Calculated properties

[DD-PBE0 on HSE06 geometries] β-SiC, Si-site Mn, 3C stacking, Q = -1 e, electron spin 2, symmetry ≈ Cs: total spin-up minus spin-down population of the C atoms = 0.05 electrons, total spin-up minus spin-down population of the Mn atoms = 3.63 electrons, total spin-up minus spin-down population of the Si atoms = 0.32 electrons